We ran PBEsol on tetragonal CoNiZn₂ (P4/mmm) and found that its lowest zone-center optical phonon frequency (negative if imaginary) is 153.6 cm^-1. When BaNiSnSb (Cmcm) is calculated with r2SCAN, the lowest zone-center optical phonon frequency (negative if imaginary) is 44.60 cm^-1.